DFT results

TM gives Se substituting for P in PdP3 [Im-3] (1 in 24) a density of electronic states g(E) within roughly 0.4 eV on either side of the Fermi level of 0.391 states/eV per atom.

v2-sregTM predicts that a Ta-for-Zr substitution in Hf3ZrBi2P2 [P3m1] (on 1 of 4 sublattice sites) has a density of electronic states g(E) within roughly 0.4 eV on either side of the Fermi level of 0.286 states/eV per atom.

PBEsol gives a Cu-for-Ca substitution in ilmenite-type CaSnO3 (on 1 of 8 sublattice sites) a substitution energy E_sub of 6.6 eV.

PET-MAD-S 1.6 (machine-learned potential) gives a Zn-for-Ag substitution (site 1 of 7) in Au3Ag7In2 [P3m1] (on 1 of 28 sublattice sites) a substitution energy E_sub of 0.0 eV.